Crystal & Symmetry & System & Method & Remark & Result \\
\hline
Cu native-oxide surrogate, Cu2O(100) with 5.6 bridging OH per square nanometer & - & bis(cyclopentadienyl)dimethylhafnium adsorbed, supercell area of 1.43 nm² & r2SCAN+rVV10 & - & change in the cell's dipole moment on adsorption (positive if its positive end points outward) 0.10 e Å; zero-point vibrational energy correction to E_ads 0.01 eV; harmonic adsorption entropy at 250 °C and 1 bar -184 J/(mol K) \\
the reaction Ir(CH2CHCH2)(CH2CHCH)* → Ir(CH2CHCH2)* + CH2CHCH* on Al/Ir-terminated IrAl(110) & - & - & rev-vdW-DF2 & this method missed its lab check & energy barrier for the surface reaction from the adsorbed initial state 1.27 eV \\
a-Al2O3 with a surface OH coverage of 7.2 per nm² & - & reaction MoCl5 → MoCl4* + Cl* at a full inhibitor layer of butylsilane (bound by SiH3(nBu) + H* → SiC4H11* + H2; 2.7 per nm²), less one molecule per cell,, 1.11 nm² supercell, gas pressure 10 Pa & transition-state theory on rev-vdW-DF2//r2SCAN+rVV10 & not checked against measurements; from a constrained structure, not a true saddle; one patch of a glass that a learned potential made; the constraint may raise the top; the slab has a lower form; with estimated vibrations & log10 of the surface reaction rate constant relative to the adsorbed state, k in s⁻¹, T = 400 °C 8.7 \\
cubic W & Im-3m & B–vacancy complex, vacancy creation plus B insertion beside 5 W, B2H6 dissociating to supply B and give off H2 & PBEsol on rescaled r2SCAN geometries & not checked against measurements & E_sol (no ZPE) 2.73 eV; ΔE_sol (with r2SCAN ZPE correction) 2.36 eV \\
glassy InGaZnO4 & - & Zn atom (neighbours O at 1.97, 2.09, 2.13 and 2.16 Å; H at 1.65 Å; nearest metal Zn at 3.03 Å; 1.65 Å from the defect) at an O vacancy holding one H (charge +1; as H on metal; the missing O was bonded to 2 Ga and 1 Zn; nearest metals Zn at 2.2 Å, Ga at 2.2 Å, Ga at 2.4 Å, Zn at 2.8 Å and Ga at 3.2 Å) & HSE06 on r2SCAN geometries & such values missed their lab check; a learned potential made the glass & ⁶⁷Zn C_Q -8.4 MHz; asymmetry ηQ of the quadrupole coupling tensor 0.43 \\
H2O adsorbed on GaN(0001), with H on three in four of the top Ga atoms & - & not dissociated, surface concentration 0.95E14 cm-2 & rev-vdW-DF2//r2SCAN+rVV10 & not checked against measurements; the slab has an unscreened polarization field & E_ads (negative for stable adsorption) -1.18 eV \\
gas-phase electron–TaF4(NH2) collision process yielding the TaF3(NH2)⁺ fragment ion, a neutral F atom and 2 free electrons & - & - & PBE0-D3(BJ)//ωB97X-D3(BJ) & not checked against measurements & thermochemical threshold at 0 K 12.85 eV \\
CO* on O-precovered Ru(0001), 5.9 O nm⁻² & - & A = 1.02 nm² & rev-vdW-DF2 & this method missed its lab check on clean surfaces & adsorption energy (negative values indicate binding) -1.90 eV; adsorption energy difference from the bare surface (positive if weaker) 0.13 eV \\
Ir(111)-(2×2) with 0.25 ML of O in fcc sites & - & C atom (bonded to 2 H, C and Ga; one of 3 alike) of intact adsorbed GaEt3, 0.98 nm⁻² coverage & RPBE ΔSCF on r2SCAN+rVV10 geometries & not checked against measurements; at best metastable, as a reacted form is lower & core-level C 1s binding-energy shift (relative to C bonded to 2 H, C and Ga in gaseous GaEt3, after adding the adsorbate-free surface's work function) -1.09 eV \\
free-standing HfO2 slab (parent phase: polar orthorhombic Pca21, orientation: (111), cation layers: 5) & - & polar along c, each face carrying 4 HF per 45 Å² surface cell & r2SCAN+rVV10 & not checked against measurements & mean M–(μ_4-O) bond distance on the face with negative bound charge 2.17 Å; Bader charge averaged over O atoms bound to 4 cations on the face with negative polarization charge -1.33 e; mean Bader charge of H2O bound to no cations (at the polarization's negative face) 0.07 e; average bond length of H2O coordinated to 1 cation on the negatively polarized surface 2.12 Å; mean net charge from Bader analysis of H2O with 1 cation neighbour on the polarisation's negative face 0.05 e \\
gas-phase dissociative ionization e⁻ + GeMe3(NH2) → GeMe2(NH2) + CH3⁺ + 2 e⁻ & - & - & r2SCAN-D4//ωB97X-D3(BJ) & not checked against measurements & thermochemical threshold at 0 K 13.17 eV \\
OAc⁺ (isomerized) + Mn + 2e⁻ channel in electron-impact ionization of gas-phase Mn(OAc) & - & - & ωB97M-V//ωB97X-D3(BJ) & not checked against measurements & thermochemical threshold at 0 K 11.17 eV \\
polar orthorhombic Hf0.5Zr0.5O2 with Ge substituting for 18.8% of the cations & - & unstressed, one Hf13Zr13Ge6O64 SQS, uniform polarization inversion, SA-type oxygen displacement across the cation planes, Pbcm structure on the path & HSE06 on r2SCAN+rVV10 geometries & the polar phase is strongly distorted & theoretical Eg (at the transition state) 4.68 eV \\
CsCl-type RuSi & - & - & optB88-vdW//rev-vdW-DF2 & - & heat of formation at 298 K from harmonic phonons -0.479 eV per atom \\
In & I4/mmm & - & r2SCAN with spin–orbit coupling & not checked against measurements & ρλ along the a axis at constant λ 7.68 ×10⁻¹⁶ Ω m²; ρλ along the c axis at constant λ 7.20 ×10⁻¹⁶ Ω m²; ρλ averaged over directions at constant λ 7.52 ×10⁻¹⁶ Ω m² \\
an α-In2Se3-type monolayer of Ga2Se3 & - & at +1% biaxial strain, in a form with sixfold metals and the middle anion centred (AbCaB), on the polar form's lattice & HSE06 on r2SCAN+rVV10 geometries & not checked against measurements & E − E_polar 563.76 meV per 5-atom cell \\